First-principles data

cubic Li₃Zn [Fm-3m] was studied in PBE+D4, where its mean density of states in a window of roughly ±0.2 eV centred on EF equals 0.455 states/eV per atom, its average band velocity magnitude at EF equals 7.530 10⁵ m/s, its G_VRH equals 9.66 GPa, its Hill-averaged Young's modulus equals 25.54 GPa, its C11 equals 27.39 GPa and its C12 equals 22.25 GPa.

orthorhombic BaPbSn₂O₆ [Amm2] was studied in DFT (PBE), where its electron effective mass m* equals 0.39 m₀.

PbF2 [Fm-3m] (at 2.5 GPa) was studied in PBE+D3(BJ), where its electron effective mass m* equals 0.69 m₀.

CaCdGeP2 [P63mc] (+2% uniaxial strain along [11-20], other dimensions held) was studied in DFT (PBEsol), where its strain energy Es equals 2.392 meV/atom and its uniaxial normal stress (compression negative) equals 1.771 GPa.

hexagonal Li₃N [P6/mmm] ((10-10) plane strained biaxially by +1.5%) was studied in DFT (PBEsol) (remark: without LO-TO splitting), where its highest-frequency Γ mode without LO–TO splitting equals 639 1/cm.

FeSi-type RuGe was studied in PET-OMat-S (machine-learned potential), where its volume per atom equals 14.6 Å3/atom.

Within MACE-MPA-0 (machine-learned potential), monoclinic Ga₂AlNAs₂ [Pm] (remark: without LO-TO splitting) is found to have a highest-frequency Γ mode without LO–TO splitting of 460 1/cm.

Within DFT (PBEsol), Ni2PtPd [C2/m] (-2% biaxial strain in the (001) plane) is found to have a mean density of states in a window of roughly ±0.2 eV centred on EF of 1.472 states/eV per atom, an average band velocity magnitude at EF of 2.627 10⁵ m/s, a spin polarization near EF of -65.18 %, a largest atomic spin magnetic moment of 0.766 Bohr magnetons, a strain energy Es of 11.42 meV/atom and an average in-plane stress (σxx + σyy)/2 (tensile > 0) of -7.244 GPa.

Within DFT (PBE), orthorhombic SrGa₂In₂ [Imm2] ((010) plane strained biaxially by -2.4%) is found to have a unit cell dimension a of 4.483 Å, a unit-cell edge length b of 5.001 Å, a unit-cell parameter c of 11.35 Å, a density of 5.959 g/cm3, an average nearest-neighbor distance ⟨dNN⟩ of 2.844 Å and a shortest In nearest-neighbour distance of 2.647 Å.

B2 MnPd [Pm-3m] (+2% uniaxial strain along [001]) was studied in DFT (PBEsol), where its computed Eg equals 0.00 eV. In experiments on unstrained MnPd (P4/mmm), the band gap is 0 eV (metallic, no gap).

Within DFT (r2SCAN), orthorhombic TaNb₃Sb₄ [Pmm2] is found to have a lowest zone-center optical phonon frequency (negative if imaginary) of 54.79 1/cm.

orthorhombic GeSi₃ [Pmn2₁] was studied in GFN1-xTB (tight binding), where its volume per atom equals 22.5 Å3/atom.